Simulation summary

Within RPBE on r2SCAN geometries, Pt on Pd's site in amorphous Pd78Cu6Si16 (mean over sites) (remark: not checked against measurements; a learned potential made the glass; sites were chosen for an easy hop of the host's atom) is found to have a binding energy to a neighbouring Pd vacancy (positive if they attract) of 0.01 eV.
substitutional Al on the Pd site in amorphous Pd80Si20 (mean over sites) was studied in RPBE on r2SCAN geometries (remark: not checked against measurements; a learned potential made the glass; some hops differ from the host atom's; sites were chosen for an easy hop of the host's atom), where its binding energy to a neighbouring Pd vacancy (positive if they attract) equals -0.09 eV.